DFT results

CHGNet 0.3.0 (machine-learned potential) run on PtCoOSe (R3m, no. 160), +3% [112̄0] uniaxial strain, lateral dimensions fixed finished: elastic strain energy = 4.433 meV atom⁻¹, uniaxial stress σ (positive in tension) = 2.649 GPa
PET-OMAD-S (machine-learned potential) run on RuRh (P2/m), +1.5% biaxial strain in the (010) plane finished: elastic strain energy = 11.12 meV atom⁻¹, mean biaxial stress (tension positive) = 8.642 GPa
PBE run on WSeTe, sheet, +1.5% biaxial strain in its plane finished: elastic strain energy = 5.594 meV atom⁻¹, average in-plane stress (tensile positive) = 1.705 N/m
r2SCAN run on MoSeTe, sheet, +1.2% biaxial strain in its plane finished: elastic strain energy = 3.801 meV atom⁻¹, average in-plane stress (tensile positive) = 1.457 N/m
optB88-vdW run on Hf₂ZrSe₅Te (Cm, no. 8), (100) in-plane biaxial strain of -1.5% finished: elastic strain energy = 2.858 meV atom⁻¹, mean biaxial stress (tension positive) = -1.061 GPa
SevenNet-l3i5 (machine-learned potential) run on Rb3K3Au2O2 (P-4m2), -1.2% uniaxial strain along [110] finished: elastic strain energy = 0.347 meV atom⁻¹, uniaxial stress σ (positive in tension) = -0.281 GPa
WC run on ordered Hf₀.₅Zr₀.₅TeSe, 2D form, in-plane strain: -0.8%, biaxial finished: elastic strain energy = 1.357 meV atom⁻¹, average in-plane stress (tensile positive) = -0.659 N/m
PET-OMat-S (machine-learned potential) run on ZrNbCN (P4/mmm), +1% biaxial strain in the (001) plane, other dimensions held finished: elastic strain energy = 4.510 meV atom⁻¹, mean biaxial stress (tension positive) = 5.981 GPa
MEAM (force field) run on L12 MnNi3 (Pm-3m), -2% uniaxial strain along [111] finished: elastic strain energy = 3.437 meV atom⁻¹, uniaxial stress σ (positive in tension) = -4.881 GPa
AM05 run on 4H-ZnS (P6₃mc, no. 186), under biaxial strain of +1.6% in the (0001) plane, other dimensions fixed finished: elastic strain energy = 5.553 meV atom⁻¹, mean biaxial stress (tension positive) = 2.893 GPa
r2SCAN run on ordered Sn₀.₂Ge₀.₈Te (Cm, no. 8), under biaxial strain of +2.4% in the (001) plane, other dimensions fixed (remark: doubtful) finished: elastic strain energy = 9.801 meV atom⁻¹
SevenNet-l3i5 (machine-learned potential) run on MnFe2Ni3 (P2/m), -1.5% biaxial strain in the (001) plane finished: elastic strain energy = 6.807 meV atom⁻¹, mean biaxial stress (tension positive) = -6.659 GPa
PET-OMAD-S (machine-learned potential) run on Ga₂Al₄AsPSb₄ (P3m1, no. 156), (0001) in-plane biaxial strain of -1.6% finished: elastic strain energy = 5.172 meV atom⁻¹, mean biaxial stress (tension positive) = -1.990 GPa
EAM (force field) run on CoAl₄ (I4/m, no. 87), +1.6% strain applied along the [001] axis finished: elastic strain energy = 1.091 meV atom⁻¹, uniaxial stress σ (positive in tension) = 1.413 GPa
PET-OMat-S (machine-learned potential) run on FePb₂TaO₆ (Fm3̄m, no. 225), (111) in-plane biaxial strain of -2% finished: elastic strain energy = 11.60 meV atom⁻¹, mean biaxial stress (tension positive) = -7.353 GPa
PBE+D3(BJ) run on GaAlNP (P3m1), +1.6% biaxial strain in the (0001) plane, other dimensions held finished: elastic strain energy = 6.009 meV atom⁻¹, mean biaxial stress (tension positive) = 3.906 GPa